## monoclinic Ga4 S2 Se1 Te1 [#8], biaxial ε∥ = -1%, (100) plane
rVV10 results
lowest optical phonon at the zone centre (negative if imaginary): 55.67 cm⁻¹

## monoclinic Ag2 B2 Se1 Te3 [#5], biaxial ε∥ = +1.5%, (001) plane
DFT (LDA) results
theoretical band gap: 0.93 eV